Simulation summary

According to optB88-vdW//r2SCAN+rVV10, the reaction Ru(tmm)(CO)3 → Ru(tmm)(CO)2* + CO* (Ru(tmm)(CO)3 = tricarbonyl(trimethylenemethane)ruthenium) at a full inhibitor layer of bis(dimethylamino)dimethylsilane (bound by SiMe2(NMe2)2 → SiC6H17N2* + ½ H2; 1.9 per nm²), less one molecule per cell, on clean (0001) facet of Ru (1.57 nm² cell) (remark: not checked against measurements; from a constrained structure, not a true saddle) has an E$_{TS}$ relative to the separated reactants of -2.62 eV, an activation barrier relative to the adsorbed state of -0.13 eV and an E$_{TS}$(inhibited) − E$_{TS}$(uninhibited), each at its best site of 0.53 eV.

At the DD-r2SCAN level, interstitial N in beta-Si3N4 (P63/m) (net spin 1 μB at charge +2 and 0 μB at charge +1) (remark: such values missed their lab check) shows a vertical emission energy for radiative electron capture at charge state +2 of 4.84 eV and a vertical optical transition energy for hole ionization at q = +2 of 2.11 eV.

At the HSE06 on r2SCAN+rVV10 geometries level, wurtzite-type AlN with neodymium substituted on 25% of the cation sites (stress-free, one quasi-random Al36Nd12N48 cell, uniform polarization reversal through the layered hexagonal structure) (remark: not checked against measurements) shows a ferroelectric switching energy barrier of 310.7 meV per formula unit.

According to RPBE on r2SCAN geometries, slip by 1/6[-1-12] on (111) in ZrN (Fm-3m) (remark: not checked against measurements) has an unstable stacking energy, atoms relaxed only perpendicular to the fault plane of 1389 mJ/m² and a generalized stacking fault energy (GSFE) at the end of the slip path, relaxed only normal to the fault plane of 1008 mJ/m².

According to rev-vdW-DF2//r2SCAN+rVV10, an inhibitor layer of 1,2,4-triazole (bound by triazole → C2H2N3* + ½ H2) on clean (111) facet of Cu (1.48 nm² cell) (remark: r2SCAN+rVV10 missed its lab check on layers' densities and losses) has a reaction energy per newly adsorbed molecule as the surface density rises from 0 to 0.7 molecules/nm² of -0.66 eV, a reaction energy per newly adsorbed molecule as the surface density rises from 0.7 to 1.3 molecules/nm² of -0.71 eV, a reaction energy per newly adsorbed molecule as the surface density rises from 1.3 to 2 molecules/nm² of -0.71 eV, a reaction energy per newly adsorbed molecule as the surface density rises from 2 to 2.7 molecules/nm² of -0.71 eV, a reaction energy per newly adsorbed molecule as the surface density rises from 2.7 to 3.4 molecules/nm² of -0.71 eV and a reaction energy per newly adsorbed molecule as the surface density rises from 3.4 to 4 molecules/nm² of -0.75 eV.

According to ωB97M-V//ωB97X-D3(BJ), the gas-phase ion-pair formation e⁻ + Rh(C5Me5)(CO)2 → Rh(C5Me5)(CO)⁻ + CO⁺ + e⁻ (remark: not checked against measurements) has a 0 K thermochemical limit for the reaction of 15.14 eV.

According to PBEsol on HSE06 geometries, the point defect v$_\text{Ga}$ in zincblende gallium arsenide (#216) (charge -1, spin 1, about C3v symmetry, nucleus: As with 4 Ga at 2.45 to 2.47 Å, 4.12 Å from the atom with the most spin, mean of 3 alike) (remark: probably depends on the cell's size) has a ⁷⁵As nuclear quadrupole coupling constant of 8.64 MHz and an integrated spin magnetization in the atom's Voronoi volume of 0.029 electrons.

According to PBEsol (partly with r2SCAN force constants) + T-matrix and Boltzmann transport, Sb on In's site in zinc-blende InP (F-43m) (charge +1, 1 unpaired electron, no free-carrier scattering, 1e20 defects/cm³) (remark: the same calculation in r2SCAN missed its lab check on dopants that give free carriers; leaves out scattering by the defect's spin or reorientation; from a small supercell, whose images affect the defect strongly) has a LTC at 300 K with the defect modelled solely by its mass difference ΔM of 50.3 W/m-K.

At the r²SCAN level, interstitial C at the metastable form of the coincidence interface of Al3Sc(111) with N-terminated wurtzite AlN(000-1) (one solute atom per 1.16 nm², matched at 4:13 surface cells, rotated by 13.9°, AlN strained by 3.2% and 3.2%) (remark: this method missed its lab check; an idealized interface, with no sites tried inside the AlN; the clean interface may be only metastable; the conductor would break within itself first; the fracture surfaces are metastable) shows a Rice-Wang change in work of separation per solute atom, solute on the Al$_{3}$Sc fracture surface (negative if embrittling) of 0.11 eV and a ΔW$_{sep}$/A, solute on the Al$_{3}$Sc fracture surface of 0.02 J/m2.

At the r2SCAN+rVV10 level, the band of the skeletal bend at Hf bonded to three Cl and two O (mixed with the antisymmetric Hf-O stretch of O bonded to three Hf; skeletal bend at Hf bonded to Cl and six O; the higher in wavenumber of 2 such; one mode per cell) at the reacting site after the step HfCl4 → HfCl3* + Cl* on bare monoclinic HfO2(-111) (1.3 nm² cell) (remark: not checked against measurements; the product may have lower forms; less sure, as it couples to atoms that were held) shows a surface-normal component of the infrared intensity per cell of 32 km/mol.

According to HSE06 on r2SCAN geometries, an O atom (bonded to 2 In and 1 Ga; 2.58 Å from the defect) at an O vacancy holding one H (charge -1; as H on metal; the missing O was bonded to 1 In and 3 Zn; nearest metals In at 1.4 Å, Zn at 2.2 Å, Zn at 2.4 Å, Zn at 3.0 Å and In at 3.2 Å) in InGaZnO$_{4}$ with an amorphous structure (remark: such values missed their lab check; a learned potential made the glass; metals trap two of the electrons, and in HSE06 such forms are almost never as stable as charge +1; includes a lasting rearrangement of the glass) has a ¹⁷O quadrupolar coupling constant C_Q of 3.69 MHz.

At the r2SCAN on HSE06 geometries level, the (H$_\text{i}$–B$_\text{Si}$) defect complex in quartz (silica) (#154) (charge +1, spin 1/2, about C1 symmetry, nucleus: O with 1 B at 1.37 Å and 1 Si at 1.63 Å, 2.38 Å from the atom with the most spin) (remark: HSE06, which gave the structure, may spread the hole too far; in a test radical the isotropic part was over 25% off the all-electron value) shows an isotropic hyperfine parameter a for ¹⁷O of -6.44 MHz and an axial component of the ¹⁷O hyperfine tensor, (A∥ − A$_{iso}$)/2 of -7.53 MHz.

According to RPBE//rev-vdW-DF2, H atom transfer from adsorbed CH$_{2}$CHCH to the Si-terminated (112) surface of tetragonal MoSi$_{2}$, leaving CHCHCH* (remark: not checked against measurements) has a ΔE$_{r}$ (each adsorbed species calculated separately) of 0.27 eV.

At the r2SCAN ΔSCF on r2SCAN+rVV10 geometries level, a Si atom (in C4H12NSi; bonded to N and 2 C, and to 2 Mo of the surface) of reacted SiMe3(NMe2) (split into C4H12NSi (on Mo) and CH3 (on Mo)) on uncovered (110) face of molybdenum (coverage 0.89 per nm²) (remark: not checked against measurements; other products may be lower) shows a core-level Si 2p3/2 binding-energy shift (relative to Si bonded to N and 3 C in gaseous SiMe3(NMe2), after adding the adsorbate-free surface's work function) of -0.92 eV, an initial-state part of the Si 2p3/2 shift (relative to Si bonded to N and 3 C in gaseous SiMe3(NMe2), after adding the adsorbate-free surface's work function) of 1.89 eV and a final-state (screening) part of the Si 2p3/2 shift (relative to Si bonded to N and 3 C in gaseous SiMe3(NMe2), after adding the adsorbate-free surface's work function) of -2.81 eV.

According to rev-vdW-DF2, HI* on Si-terminated TiSi(210) (cell axes b < c < a) has a change in zero-point energy upon adsorption of 0.04 eV, a net Bader charge of the adsorbate of -0.04 e, a ΔΦ$_{ads}$ at an area of 0.97 nm² per adsorbate of -0.41 eV and an ω$_{max}$ of the adsorbate (harmonic) of 1958 1/cm.

According to ωB97M-V//r2SCAN+rVV10, the reaction O-H* + MoOCl4 → O-MoOCl3* + HCl on amorphous Ta$_{2}$O$_{5}$ with 4.7 OH/nm² (1.27 nm² cell) (remark: r2SCAN+rVV10 missed its lab check on barriers; a lower path may exist; a proton moves first, over the path's highest saddle; one patch of a glass that a learned potential made; other bonds change too; the slab has a lower form) has a transition-state energy (relative to the separated reactants, after a proton's move) of -1.32 eV.

At the PBEsol ΔSCF on r2SCAN+rVV10 geometries level, an F atom (bonded to Zr) of intact adsorbed ZrF4 on hydroxylated (0001) surface of α-Al$_{2}$O$_{3}$ with a bridging OH density of 15.3 nm⁻² (coverage 0.73 per nm²) (remark: not checked against measurements) shows a F 1s core-level shift (CLS) from the line of F bound to Zr in gas-phase ZrF$_{4}$ of -4.72 eV.

According to optB88-vdW//r2SCAN+rVV10, the reaction O-H* + Hf(NMe2)4 → O-Hf(NMe2)3* + HNMe2 (Hf(NMe2)4 = tetrakis(dimethylamido)hafnium) at a full inhibitor layer of bis(dimethylamino)dimethylsilane (bound by SiMe2(NMe2)2 + H* → SiC4H12N* + C2H7N; 1.4 per nm²), less one molecule per cell, on Cu2O(100) with 5.6 bridging OH per nm² (a model of copper's native oxide) (1.43 nm² cell) (remark: not checked against measurements; the separated products may be too high) has a reaction energy to the fully separated products, referenced to the separated reactants of -1.88 eV.

According to LDA, vacancy-compensated Al-doped Pca2₁ Hf$_{0.5}$Zr$_{0.5}$O$_{2}$, Al on 6.25% of cation sites and vacancies on 1.56% of O sites ((111) film at +1% biaxial strain, one quasi-random Hf15Zr15Al2O63 cell, uniform polarization reversal through the tetragonal structure) (remark: the same calculation in r2SCAN+rVV10 missed its lab check; the tetragonal structure is distorted; real films switch at far lower fields) has an intrinsic coercive field for forward switching, from the steepest slope of the energy path of 9.2 MV/cm and an intrinsic coercive field from the maximum slope of the switching path, backward of 5.9 MV/cm.

According to RPBE//rev-vdW-DF2, the reaction Ir(C2H4)2(Cp)* → Ir(cyclo[CCHCHCHCH])(C2H4)2* + H* on Ir(211) (remark: this method puts whole depositions too far uphill) has a ΔE$_{r}$ (each adsorbed species calculated separately) of -2.12 eV.

At the transition-state theory with Eckart tunneling on CCSD(T)//ωB97X-D3(BJ) level, the gas-phase silylation SnCl4 + SiH4 → Sn(SiH3)Cl3 + HCl (remark: not checked against measurements; its basis overbinds saddles with such heavy atoms, so the barrier is probably too low) shows a log10(k$_{∞}$/cm³ molecule⁻¹ s⁻¹) at 100 °C of -41.1, a log10(k$_{∞}$/cm³ molecule⁻¹ s⁻¹) at 200 °C of -35.0, a log10(k$_{∞}$/cm³ molecule⁻¹ s⁻¹) at 300 °C of -31.0 and a log10(k$_{∞}$/cm³ molecule⁻¹ s⁻¹) at 400 °C of -28.1.

At the HISS level, a substitutional silicon defect (Si_In) near the interface of bixbyite In$_{2}$O$_{3}$(001) capped with amorphous Al$_{2}$O$_{3}$ (3.7 Å into the bixbyite In2O3 from interface 1) (remark: one site in one model; shallow levels aren't counted) shows a charge state stable throughout the bixbyite In$_{2}$O$_{3}$ bandgap of 1 e.

At the one-shot HSE06 on r2SCAN+rVV10 orbitals and geometries level, a vacuum-separated Hf$_{0.5}$Zr$_{0.5}$O$_{2}$ (101) slab containing 6 cation planes and constructed from the tetragonal structure (space group P42/nmc) (indexed on a 3.6 × 3.6 × 5.2 Å cell, Hf and Zr in alternate planes, bare, doped with 1 Ti for Hf per 45 Å² cell, dopants in the outermost cation layer) (remark: not checked against measurements; the doped film is only metastable) shows an E$_{sol}$ (from rutile TiO$_{2}$, releasing m-HfO$_{2}$) of 0.055 eV per Ti.

According to DD-r2SCAN, the (v$_\text{In}$–N$_\text{O}$) defect complex in c-indium oxide (in its lowest form at each charge) (remark: the supercell may bias an open shell's anisotropy; not checked against measurements) has a (dE_f/dε_∥)_min over orientations, (001) biaxial strain, tension positive, q = 0 of -80 meV/%, an upper bound over defect orientations of the formation energy change per unit tensile biaxial strain in the (001) plane, defect charge 0 of 21 meV/%, a rate of change of the formation energy with uniaxial-stress tensile strain along [110], q = 0, lowest value over orientations of -52 meV/% and a dE_f/dε for uniaxial stress ∥ [110] (ε > 0 in tension, q = 0, max. over orientations) of 67 meV/%.